Q: What does r2SCAN+rVV10 give for tetrakis(ethylmethylamido)hafnium adsorbed on a full inhibitor layer of acetylacetone (enol) (bound by Hacac → C5H7O2* + ½ H2; 2.7 per nm²), less one molecule per cell, on bare Cu(111) surface (1.48 nm² supercell)?
A: The closest approach of the molecule's H to any surface Cu atom is 2.66 Å, the height of the precursor Hf atom above the topmost heavy atom of the undisturbed layer is 2.1 Å and the Bader charge of the adsorbate is -0.02 e.